First-principles data

We ran r2SCAN on Ta₂Nb₅W (I4/mmm, #139) (remark: metallic, and in good metals electrons carry most of the heat) and found that its bulk over shear modulus is 4.80, its longitudinal sound speed is 4.61 km/s, its transverse sound speed is 1.86 km/s, its mean sound speed is 2.11 km/s, its Debye temperature is 241 K and its minimum lattice thermal conductivity is 0.68 W/(m K). We ran r2SCAN on L12 Ni₃Sn and found that its colour CIELAB (L*) is 84, its colour CIELAB (a*) is 0.00, its colour CIELAB (b*) is 15 and its colour CIELAB (C*) is 15. When Nb₂FeP (P2₁/m, #11) is calculated with r2SCAN, the resistivity times mean free path along worst axis is 33.9 ×10⁻¹⁶ Ω m². We ran r2SCAN on Mg₅Rh₆Bi (Cmmm, #65) and found that its states at the Fermi level per eV per atom of its element (Rh 4d) is 0.46, its states at the Fermi level per eV per atom of its element (Bi 6s) is 0.046 and its states at the Fermi level per eV per atom of its element (Bi 6p) is 0.24.